First-principles data

InB5Sb6 (space group P3m1, trigonal) by EV93 => theoretical band gap 0.00 eV